When a neutral Zn-on-S antisite (next to 3 Cr and 1 Zn) in Cr4ZnGaS8 (space group I-4m2) (28-atom cell, from the pure elements) is calculated with MACE-MPA-0 (machine-learned potential), the formation energy is 3.04 eV.
We ran r²SCAN+SOC on a neutral Ti-on-Mo antisite in Ti3MoC4 (space group R-3m) (32-atom cell, from the pure elements) and found that its formation energy is -2.15 eV.